Computed values

| Crystal | Space group | Method | Remark | Total energy with respect to the R3m configuration with 100% unlike-atom pairs [meV atom⁻¹] |
|---|---|---|---|---|
| Bi2SSeTe | P2/m, #10 | revPBE+D3(BJ) | doubtful: it includes the strain energy of another functional's geometry | 3.485 |